Calculated properties

Compound & Space group & Theory & Formation energy [eV per atom] \\
\hline
Rb3PtO4 & I4/mmm & r2SCAN & -1.16 \\